Calculated properties

Crystal	System	Functional	Remark	Cu 2p3/2 binding energy (referenced to the Fermi level, calibrated to one measured line) [eV]	Cu 2p3/2 CLS relative to the substrate component [eV]	Cu 2p3/2 core-level shift excluding final-state screening, relative to the same line of the substrate [eV]	Final-state contribution to the Cu 2p3/2 core-level shift relative to the substrate peak [eV]
bare Cu(110)	surface Cu atom (bonded to 11 Cu, and to Zn of the adsorbate; 1.1 Å below the adsorbate-free surface's top heavy atom) beside the adsorbed product of the step ZnEt2 → ZnEt* + Et*, coverage 0.93 per nm²	r2SCAN ΔSCF on r2SCAN+rVV10 geometries	its lab check passed, but had no case like this; the product may have lower forms	932.86	0.06	0.16	-0.10